Calculations on Sr₄LaTi₅O₁₅ (401̄) (No. 12) with r2SCAN+rVV10 yield a surface energy of 1.52 J/m². With r²SCAN, we obtain for Ge₅Te₆ (131) (No. 15) a surface energy of 0.18 J/m². Calculations on ZnAlBS₄ (102) (No. 82) with r2SCAN+rVV10 yield a surface energy of 0.75 J/m². Calculations on the (100) surface of CaPdIn4 (Cmcm) with r2SCAN+rVV10 yield a surface energy of 1.01 J/m². Calculations on Sc₆TeSe₂ (111̄) (No. 14) with r²SCAN yield a surface energy of 0.77 J/m². Calculations on the (01-18) surface of Sb8S3 (R-3m) with r2SCAN+rVV10 (remark: perhaps lowered by a distortion) yield a surface energy of 0.45 J/m². Calculations on Hf₂AlGe₃ (113) (No. 38) with r²SCAN yield a surface energy of 1.48 J/m². Calculations on Ag₂Ga₂TeSe₃ (001) (No. 5) with r2SCAN+rVV10 yield a surface energy of 0.45 J/m². With r²SCAN, we obtain for Nb₃Ga₂ (101) (No. 127) a surface energy of 2.54 J/m². Calculations on the (110) surface of cubic SrTiO3 (Pm-3m) with r2SCAN+rVV10 (remark: may be polar) yield a surface energy of 3.95 J/m². Calculations on NiIrSbO₆ (100) (No. 102) with r2SCAN+U yield a surface energy of 1.62 J/m². With r2SCAN+rVV10, we obtain for the (100) surface of Cd2ZnSe2S (Cmc21) a surface energy of 0.48 J/m². With r²SCAN, we obtain for ordered TbSe₀.₅S₀.₅ (101̄4) (No. 166) a surface energy of 0.66 J/m². With r²SCAN, we obtain for Y₄PtZn (111) (No. 216) a surface energy of 1.09 J/m². Calculations on TiPt₈ (211) (No. 139) with r²SCAN yield a surface energy of 2.15 J/m². Calculations on chalcopyrite-type CuPN₂ (112) with r²SCAN (remark: may be polar) yield a surface energy of 1.63 J/m². Calculations on Nb₃BeC (001) (No. 63) with r²SCAN yield a surface energy of 2.85 J/m². Calculations on La₄Cu (110) (No. 87) with GGA-PBEsol yield a surface energy of 0.87 J/m². Calculations on Mn₃Ga₂Al (151) (No. 65) with r²SCAN yield a surface energy of 1.45 J/m². Calculations on Sr₂Nb₂O₇ (010) (No. 12) with r²SCAN yield a surface energy of 0.71 J/m². With r²SCAN, we obtain for TiGe₂ (041) (No. 63) a surface energy of 1.13 J/m². With r²SCAN, we obtain for the (0001) surface of Li3TbTe3 (R-3) a surface energy of 0.25 J/m². Calculations on ZnBe₂Te₃ (331̄) (No. 9) with r²SCAN yield a surface energy of 0.39 J/m². Calculations on W₂B (312) (No. 140) with r²SCAN yield a surface energy of 3.50 J/m².